First-principles data

Q: What does PBEsol give for a Ca atom occupying an Y lattice site (CaY) in AlYO2S (P4mm, no. 99) (doped with 25% calcium)?
A: The calculated largest energy gap near the Fermi level is 3.462 eV and the calculated gap between the highest occupied and lowest unoccupied levels is 0.000 eV.